PdH2S4O14 (P21/c) was studied in r²SCAN+rVV10 (remark: the magnetic order is undecided), where its largest atom-resolved magnetic moment equals 1.40 μ_B, its magnetisation μ_0M equals 0.09 T and its ferromagnetic stabilization energy relative to the lowest competing magnetic order equals 0.0 meV per magnetic atom.
Within r²SCAN, Mo4Fe4AlSi3 (Pm) is found to have a largest atom-resolved magnetic moment of 2.51 μ_B, a magnetisation μ_0M of 0.00 T, a magnitude of the spin polarisation of the Fermi-level density of states of 0.00 % and a ferromagnetic stabilization energy relative to the lowest competing magnetic order of -38.5 meV per magnetic atom.
monoclinic Cs4Li2Cu4NiAlF24 (P2/m, No. 10) was studied in r²SCAN+U (remark: the magnetic order is undecided), where its largest atom-resolved magnetic moment equals 1.21 μ_B, its magnetisation μ_0M equals 0.02 T and its ferromagnetic stabilization energy relative to the lowest competing magnetic order equals -57 meV per magnetic atom.
Within r²SCAN, trigonal Ta3VMn8 (P3m1, No. 156) (remark: the magnetic order is undecided) is found to have a largest atom-resolved magnetic moment of 2.61 μ_B, a magnetisation μ_0M of 0.00 T and a magnitude of the spin polarisation of the Fermi-level density of states of 0.00 %.